{"formula": "monoclinic indium aluminum nitride InAl7N8", "sg": "Cm, No. 8", "case": "interstitial Ti, an ordered alloy", "xc": "HSE", "Ti–N nearest-neighbour bond length for charge +4 [Å]": 1.83, "Ti–N nearest-neighbour bond length for charge +3 [Å]": 1.87, "Ti–N nearest-neighbour bond length for charge +2 [Å]": 2.05, "Ti–N nearest-neighbour bond length for charge +1 [Å]": 2.19}
{"formula": "Ta3N5", "sg": "Cmcm", "case": "Ti on Ta's site, on the 4c site with 6 N neighbours at a mean 2.08 Å", "xc": "r²SCAN", "Ti–N nearest-neighbour bond length for charge +3 [Å]": 2.00, "Δr(Ti) from the lattice site, q = +3 [Å]": 0.19}